Computed values

## KAgAlF5 (Pmmm), +1.12% shear strain between [001] and [100]
PBEsol results
electron effective mass: 0.65 m0

## SnHf2Sr3O9 (P4/mmm, #123), +1.8% [110]/[001] shear strain
PBE results
electron effective mass: 0.42 m0

## Na2YSe2F (Cmmm)
PBEsol results
electron effective mass: 0.35 m0

## InSc2YN4 (I-4m2, #119)
PBE results
electron effective mass: 0.31 m0

## ZrGeSi2O8 (P3, #143), under 8 GPa
GLLB-SC results
electron effective mass: 0.68 m0

## TiZr2HfO8 (Cmm2, #35)
r2SCAN results
remark: doubtful
electron effective mass: 1.34 m0

## Cd2Pb8S5Te5 (Cm, #8)
PBE results
electron effective mass: 0.27 m0

## Re2Se3S, 2D form, under an in-plane biaxial strain of -0.75%
PBEsol results
remark: doubtful
electron effective mass: 1.41 m0

## SnZrPb2O6 (P4mm, #99)
PBE results
electron effective mass: 0.42 m0

## In3AlO6 (Cm, #8)
PBE results
electron effective mass: 0.20 m0

## GeSi9 (Cm, #8), under 1.5 GPa
r2SCAN results
electron effective mass: 0.27 m0

## HT-CoLiO2, (11-20) plane strained biaxially by -1.5%
PBEsol results
electron effective mass: 1.55 m0

## AlN, 2D form
PBE results
electron effective mass: 0.50 m0

## Al4Te2SeS (P3m1, #156)
PBE+D3(BJ) results
electron effective mass: 0.43 m0

## In2TeSe (R3m)
r2SCAN+D3(BJ) results
electron effective mass: 0.10 m0

## 4H-ZnS, (10-10) plane strained biaxially by -0.8%
PBE+D4 results
electron effective mass: 0.18 m0
observed: unstrained ZnS (phase not stated): electron mass = 0.27 m_e

## Al3ScN4 (Cm, #8), with the lattice vectors of GaAl3N4
PBEsol results
remark: doubtful
electron effective mass: 1.10 m0

## Zr3PtS8 (R-3m), -3% biaxial strain in the (11-20) plane
PBE results
remark: doubtful: the gap is so narrow that the bands may be inverted
electron effective mass: 0.44 m0

## TiHfPb2O6 (P4mm, #99)
r2SCAN results
electron effective mass: 0.90 m0

## Pb2ScTaS6 (C2/m), -0.5% uniaxial strain along [100]
PBE results
remark: doubtful
electron effective mass: 0.45 m0

## Ti2CaSr2O7 (I4mm, #107)
r2SCAN results
electron effective mass: 0.65 m0

## Se (P3_121, #152), uniaxial [11-20] strain of +2%
PBE+D3(BJ) results
electron effective mass: 0.11 m0

## BiBr (C2/m, #12), with the lattice vectors of BiI
r2SCAN+D4 results
electron effective mass: 0.25 m0

## CsS2O6 (R-3m, #166)
LDA results
electron effective mass: 0.26 m0

## CoBe3O4 (I-42m, #121)
r2SCAN results
electron effective mass: 1.08 m0

## Mo2S3Se (P3m1), -3% uniaxial strain along [0001], other dimensions held
GFN1-xTB (tight binding) results
remark: doubtful: it relaxed to a cell whose proportions differ from the given one's by over 8%
electron effective mass: 0.80 m0

## Al4TeSe2S, 2D form, +1% in-plane uniaxial strain perpendicular to the shortest lattice vector
PBEsol results
remark: doubtful
electron effective mass: 0.47 m0

## AlScYN3 (C2/m, #12)
PW91 results
electron effective mass: 0.28 m0

## ScYTa2O8 (C2)
revPBE results
remark: doubtful
electron effective mass: 1.41 m0

## MoS2, 2D form, uniaxial strain of +3% parallel to the shortest primitive vector
PBE results
electron effective mass: 0.43 m0

## SnTiPb2O6 (Pmm2, #25)
LDA results
remark: doubtful
electron effective mass: 0.74 m0

## Sn2ZrS3Se3 (Cm, #8)
r2SCAN+rVV10 results
electron effective mass: 0.75 m0